Simulation summary

| Formula | Symmetry | Case | Method | Remark | Result |
|---|---|---|---|---|---|
| Mn4FePtNi4 | P4mm | (001) biaxial strain, ε_∥ = +1.6%, ε_⊥ = 0 | PET-OMat-S (machine-learned potential) | doubtful: it relaxed to a cell whose proportions differ from the given one's by over 8% | elastic strain energy 6.031 meV/atom; mean in-plane stress σ_∥ (positive = tensile) 4.732 GPa |
| Sn2Pb2SSe3 | P3m1 | under 1.5 GPa pressure | TASK | - | directionally averaged hole effective mass (harmonic mean) 0.309 m0 |
| Pb2MnMoO6 | I4/m | - | HSE06 | doubtful | theoretical band gap 0.00 eV |
| TiVMn2S8 | P-1 | P-1 chemical order, 67% hetero-pairs | r²SCAN+rVV10 | - | theoretical band gap 0.00 eV |
| Ta2SnSe4 | Imm2 | - | SevenNet-0 (machine-learned potential) | without LO-TO splitting | highest-frequency Γ mode without LO–TO splitting 235 cm^-1 |
| Cu2HgSiSe2Te2 | Fmm2 | - | PBEsol+D3 | - | electronic DOS in a window of about ±0.4 eV centered on the Fermi energy 0.201 states/eV per atom |
| Ga2Al5As7 | R3m | - | PET-OMat-S (machine-learned potential) | - | bulk modulus 65 GPa |
| HfFe2Ge | Fm-3m | - | vdW-DF | doubtful: differences from other cells or methods may come from unequal k-meshes, smearings or other settings | bulk modulus 218 GPa |
| Bi2CF2 | P-3m1 | - | r2SCAN | - | VRH shear modulus G 31.60 GPa; Young's modulus E in the Hill approximation 83.62 GPa; stiffness matrix element C11 139.0 GPa; stiffness matrix element C12 88.70 GPa; stiffness matrix element C13 54.19 GPa; stiffness matrix element C33 82.87 GPa |
| In3AuO6 | P-1 | under 2 GPa pressure | SCAN+rVV10 | - | theoretical band gap 1.56 eV |
| FeNi7B4 | Cmm2 | +4.5% shear strain between [001] and [010] | HSE06 | doubtful | elastic strain energy 5.874 meV/atom; σ_shear 4.739 GPa |
| Cu2Al | I4/mmm | - | r2SCAN | - | bulk modulus 147 GPa |